Calculations on scheelite-type zirconium silicate with r2SCAN yield a static dielectric constant κ of 14.9. Measurements on ZrSiO4 (zircon, I41/amd) find a static permittivity of 12 (ceramic, approximate value).
With r2SCAN, we obtain for ordered Ba0.5Sr0.5S0.25Se0.75 (Pmmm) a static dielectric constant κ of 13.4.
Calculations on ordered Rb0.5K0.5BrF (Cmcm) (biaxially strained by +1.5% in the (100) plane) with r2SCAN yield a static dielectric constant κ of 9.3.
Calculations on AlPS3Se (P1) with r2SCAN yield a static dielectric constant κ of 7.2.
With PBEsol, we obtain for ordered InTa0.5Nb0.5O4 (P2) (biaxially strained by +0.75% in the (010) plane) a static dielectric constant κ of 20.0.
Calculations on Li2PbSe2 (P-3m1) with PBEsol yield a static dielectric constant κ of 25.7.
Calculations on BaBrO6RbSr (R3m) (lattice parameters set to RbBaSrO6I values) with r2SCAN yield a static dielectric constant κ of 11.9.
With PBEsol, we obtain for AuBa2P (Fm-3m) (remark: doubtful) a static dielectric constant κ of 38.0.
Calculations on AlPd2SbZr2 (I-42d) with PBEsol (remark: doubtful) yield a static dielectric constant κ of 25.4.
Calculations on AgF3Na2 (Immm) with PBEsol yield a static dielectric constant κ of 7.7.
Calculations on Rb2CdF4 (I4/mmm) (+1.6% biaxial strain in the (001) plane, other dimensions held) with r2SCAN+D3(BJ)-ATM yield a static dielectric constant κ of 12.8.
Calculations on Cs2Pb2Se4Sr (C2/m) ((001) in-plane biaxial strain of -1.5%, no out-of-plane cell relaxation) with PBEsol (remark: doubtful) yield a static dielectric constant κ of 12.0.
With PBEsol, we obtain for Cs2RbKH4 (Cmmm) a static dielectric constant κ of 14.3.
Calculations on Ca6S4SeTe (C2) with PBEsol yield a static dielectric constant κ of 12.9.
With PBEsol, we obtain for ordered Cd0.6Zn0.4Te (I-4m2) (remark: doubtful) a static dielectric constant κ of 11.9.
With PBEsol, we obtain for CaMgO2 (P3121) a static dielectric constant κ of 17.9.